Simulation summary

Q: What does r²SCAN give for Be and Si co-doped wurtzite AlN (16.7% and 16.7% of cation sites, respectively) (σ = 0, Al32Be8Si8N48 SQS (one configuration), lowest path found for P reversal of 48 f.u., no constraint on the path) (remark: not checked against measurements)?
A: The activation barrier for ferroelectric switching is 75.9 meV per formula unit.

Q: What does DD-PBE0 on HSE06 geometries give for a substitutional vanadium impurity at the gallium site in AsGa (charge -1, spin 3/2, about C3v symmetry, nucleus: As with 4 Ga at 2.44 to 2.45 Å, 6.08 Å from the atom with the most spin, mean of 3 alike)?
A: The arsenic-75 quadrupolar coupling constant CQ is -6.73 MHz and the Voronoi spin population of the atom is 0.001 electrons.

Q: What does r²SCAN give for a substrate-free layer, 0.87 nm thick, parallel to the (111) plane of Si2Ti in Fddd (cell setting a shortest and c longest, 14 layers thick, Si termination top and bottom with the cut 0.28 Å above the next Si layer, ordered adsorbed F at 4.4 nm⁻² on the top side only)?
A: The DOS at EF per conductor atom is 0.356 states/(eV atom).

Q: What does rev-vdW-DF2//r2SCAN+rVV10 give for the etch step (*Ge)SiHCl2 → *GeH + SiCl2(g) (SiCl2 leaving) on Ge(111):H (1 H per top Ge) (cell area 1.25 nm²) (remark: r2SCAN+rVV10 missed its lab check on barriers)?
A: The energy barrier is 1.92 eV and the overall Ea (max. rise from any state to a later one, incl. desorption) is 1.92 eV.

Task: estimate the RPBE//r2SCAN+rVV10 result for the removal of one surface atom as AlI3(g) on bare Al(100) following iodine adsorption, 9.4 × 10¹⁴ cm⁻² I added (1.27 nm² supercell) (remark: not checked against measurements; a rebuilt layer, which a real surface needn't reach; an upper bound).
Answer: removal energy at the easiest site found, with any ligands taken from the surface 0.19 eV

Task: estimate the HSE06 on r2SCAN geometries result for an In atom (bonded to 6 O; 3.56 Å from the defect) at an O vacancy holding one H (charge -1; as H on metal; the missing O was bonded to 4 Zn; nearest metals Zn at 1.7 Å, Zn at 1.7 Å, Zn at 1.9 Å, Zn at 2.3 Å and Zn at 3.2 Å) in amorphous In-Zn-O with In:Zn = 1:2 (remark: such values missed their lab check, which had only other elements; a learned potential made the glass; it may ionize in a larger cell; metals trap two of the electrons, and in HSE06 such forms are almost never as stable as charge +1).
Answer: indium-115 quadrupolar coupling C_Q 281 MHz

Q: What does r2SCAN+rVV10 give for one Re atom on free-standing 1H-MoS2 single layer with one column of S (upper and lower) substituted by O (adatom at its binding site)?
A: The Bader charge on the Re atom is 0.79 e, the site-projected moment of Re (Hirshfeld scheme) is 0.59 μB, the total magnetization is 1 μB, the r_min(Re–O) is 2.14 Å, the r_min(Re–S) is 2.20 Å and the r_min(Re–Mo) is 2.22 Å.

Q: What does r2SCAN-D4/SMD//B3LYP-D4 give for the aqueous cleavage of the Si-O bond of Si(CH2Cl)(CH3)2-OSiH3 (a cluster model of a silylated oxide or low-k film) by OH⁻ (3 further explicit waters, etchant at 1 mol/L, associative path) (remark: this method missed its lab check; the change with temperature is unreliable)?
A: The common logarithm of the transition-state theory (TST) rate per bond per second in 1 molar etchant at 80 °C is 1.9.

Q: What does HISS give for V_As near the In0.5Ga0.5As/InP(001) interface, with the In0.5Ga0.5As pseudomorphic (located in In0.5Ga0.5As, interface 1 at a distance of 0.8 Å) (remark: one site in one model; shallow levels aren't counted)?
A: The sole stable charge state within the In0.5Ga0.5As band gap is 1 e.

Q: What does r2SCAN+rVV10 give for a shorted capacitor of wurtzite Al0.67Sc0.33N (0001) on W(110) and under Al(111) (8 cation planes thick, ordered alloy with zigzag chains of the rarer cation, bcc W and fcc Al strained to fit the film, abrupt single-domain model, polarized toward the top interface) (remark: the same calculation in HSE06 missed its lab check)?
A: The electron barrier Φe at the interface with negative bound polarization charge is 0.91 eV, the electron barrier Φe at the interface with positive bound polarization charge is 1.13 eV, the p-type Schottky barrier with polarisation pointing away from the interface is 2.38 eV and the hole injection barrier at the electrode to which the polarization points is 2.17 eV.

Task: estimate the r2SCAN+rVV10 result for OH on S's site in free-standing monolayer PdS2 (pentagonal) (remark: not checked against measurements).
Answer: formation energy when neutral (from O2 gas, H2 gas and α-S) -0.36 eV

Task: estimate the binary-encounter-Bethe (BEB) theory on Hartree-Fock orbitals with an ωB97M-V threshold result for gaseous NbCl5(NMe3) (name: pentachloro(trimethylamine)niobium) (remark: not checked against measurements).
Answer: total electron ionization cross section at 12 eV 0.199 Å², total electron ionization cross section at 15 eV 2.55 Å², total electron ionization cross section at 20 eV 9.18 Å², total electron ionization cross section at 30 eV 18.6 Å², total electron ionization cross section at 50 eV 26.6 Å² and total electron ionization cross section at 70 eV 28.4 Å²

Task: estimate the RPBE//r2SCAN+rVV10 result for the reaction C2H5* + H* → C2H6(g) (recombinative desorption) at an adatom and the nearest rest atom (N-C2H5 and In-H) on otherwise H-covered InN(0001)-2×2 with N adatoms (1.30 nm² cell) (remark: r2SCAN+rVV10 missed its lab check on barriers).
Answer: activation barrier 3.62 eV and activation energy of the reverse reaction starting from the adsorbed products 2.51 eV

Task: estimate the r²SCAN result for the recoil ejection of HfF from the surface of amorphous HfO2 with 6.7 OH per nm², then modified (OH replaced by F: 5.0 per nm²) (kick along the outward normal to the group HfF as a whole, which has 3 Hf-O and 2 Hf-F bonds to the surface and whose Hf lies 1.91 Å below the highest atom, 1.19 nm² cell at 0 K) (remark: not checked against measurements; a learned potential made the glass).
Answer: frozen-fragment dissociation energy for loss of neutral HfF 20.32 eV

Q: What does GGA-PBEsol give for the band of the antisymmetric deformation of CH3 bonded to three Ru (2 modes per cell) at the reacting site after the step InMe3 → InMe2* + Me* on clean Ru(0001) (1.0 nm² surface cell) (remark: such values missed their lab check in r2SCAN+rVV10; the product may have lower forms)?
A: The intensity-weighted mean harmonic frequency is 1221 cm^-1.

Task: estimate the ωB97M-V/SMD//B3LYP-D4 with no outer waters result for [Co(C2H3O2)(OH)(H2O)4]+ in aqueous media (octahedral, singlet, ligand bound by 1 carboxyl O; ligand, in any protonation state: acetate).
Answer: IAO partial charge of Co 1.47 e, IAO charge on the ethanoate ligand -0.55 e, average H2O ligand charge (IAO) 0.16 e, IAO charge on the hydroxide ligand -0.55 e and highest IAO charge on any H atom 0.447 e